First-principles data

compound  symmetry  system  theory  result
Ge2SiN4  R3m  -  MS2  computed widest gap near the Fermi level 2.290 eV; computed gap between filled and empty levels 2.290 eV
Pb3GeSSeTe2  Pmm2  -  SevenNet-l3i5 (machine-learned potential)  formation energy -0.37 eV/atom
ordered Hf0.5Zr0.5O2  P-4m2  neutral missing Zr atom (VZr), 24-atom simulation cell  DFT-PBE  net spin moment of the cell 4 μB; largest spin moment on one atom 0.574 μB
Ti2HfCN2  P3m1  -  PET-MAD-S 1.6 (machine-learned potential)  shear modulus (Hill average) 167.4 GPa; Young's modulus (Hill average) 408.9 GPa; elastic constant C11 462.0 GPa; elastic constant C12 136.2 GPa; elastic constant C13 145.7 GPa; elastic constant C33 423.8 GPa